{"compound": "CrFeCoPb intermetallic", "space_group": "No. 216", "method": "HISS", "remark": "doubtful; without LO-TO splitting", "highest optical phonon frequency at Γ [1/cm]": 185}
{"compound": "MgCu2Ga", "space_group": "Fm-3m", "method": "LDA", "calculated electronic band gap [eV]": 0.00}
{"compound": "Cs2SrMnBr6 (cesium strontium manganese bromide)", "space_group": "No. 164", "method": "r2SCAN+rVV10", "average volume per atom [Å³/atom]": 36.3}
{"compound": "Li2N3Br", "space_group": "No. 127", "method": "revTPSS", "average volume per atom [Å³/atom]": 14.7}
{"compound": "Ag2CdPbO4", "space_group": "I-42m", "method": "PBEsol", "ΔEf [eV atom⁻¹]": -0.48}
{"compound": "Ba4ZnCd intermetallic", "space_group": "No. 10", "method": "r2SCAN", "average volume per atom [Å³/atom]": 45.5}
{"compound": "In3GaP3Sb", "space_group": "No. 8", "method": "MACE-MPA-0 (machine-learned potential)", "ΔEf [eV atom⁻¹]": -0.19}
{"compound": "InGa3AsSb3", "space_group": "No. 156", "method": "r2SCAN", "lattice parameter along the a axis [Å]": 4.318, "unit-cell edge length c [Å]": 14.30, "crystal density [g/cm³]": 5.497, "average nearest-neighbor distance ⟨dNN⟩ [Å]": 2.612}